When monolayer H-WTe2 on a polar monolayer of CuInP2S6 (√3×√3 on 1×1 cells, rotated by 30°, the polar layer strained to fit, as the polar layer's dipole switches from away from H-WTe2 to toward it) is calculated with HSE06 on r²SCAN+rVV10 geometries (remark: not checked against measurements), the change in the valence band offset (H-WTe2's edge minus the polar layer's) is -0.588 eV, the change in the conduction band offset (H-WTe2's edge minus the polar layer's) is -0.652 eV and the change in the mean electrostatic potential at H-WTe2's atoms relative to the polar layer's is 0.600 V.